Calculated properties

4H-SiC, As dopant on a Si site, 4H polytype, charge +1, on the Si site with 4 C at 1.88 to 1.89 Å, atom: C with 3 Si at 1.90 to 1.91 Å and 1 As at 1.92 Å, 1.9 Å from the defect by r2SCAN ΔSCF (remark: such values missed their lab check) -> core-level C 1s binding-energy shift (relative to the same site in the perfect crystal) 1.10 eV, core-level C 1s binding-energy shift (relative to the mean over C's sites in the perfect crystal) 1.08 eV, initial-state part of the C 1s shift (relative to the same site in the perfect crystal) 1.24 eV, final-state (screening) part of the C 1s shift (relative to the same site in the perfect crystal) -0.14 eV
La in place of Hf paired with a vacancy of O at the 180° domain wall on (010) in polar orthorhombic (Pca21) HfO2, with the tetragonal pattern reversed and the polar layers in register, which is locally Pbca, charge +1, defect at (0, 0, 0) and (-0.25, -0.25, -0.25) of the non-polar parent's cell, 3-fold O site, one defect per 53 Å² of wall by LDA on r2SCAN+rVV10 geometries (remark: not checked against measurements; the defect changes its form as the wall passes; uncorrected for its images' field, which can attract the wall) -> size of its energy difference between the two domains 1.236 eV